GeBiSb3Te7 (space group P3m1, no. 156) / DFT (PBE) / theoretical E_gap 0.32 eV
Sc2Sb2S3Te2Se, atomically thin sheet / AM05 / theoretical E_gap 1.02 eV